Calculated properties

Hf6CoPt2 (Amm2); r²SCAN; CIELAB lightness L* 77; a* 1; CIELAB b* 2; C*_ab 2
SrPt (P63/mmc); r²SCAN (remark: metallic, and in good metals electrons carry most of the heat); Pugh's ratio B/G 2.34; longitudinal speed of sound 3.38 km s⁻¹; transverse sound velocity 1.76 km s⁻¹; average speed of sound 1.97 km s⁻¹; θ_D 194 K; minimum lattice thermal conductivity 0.42 W m⁻¹ K⁻¹
Mg2HfZr2 (I4/mmm); r²SCAN; 450 nm reflectance 60 %; 550 nm reflectance 59 %; 633 nm reflectance 63 %; 650 nm reflectance 62 %
La5NS4 (R-3m); r²SCAN; imaginary part of the interband dielectric function at 3 eV 3.3; imaginary part of the interband dielectric function at 5 eV 3.6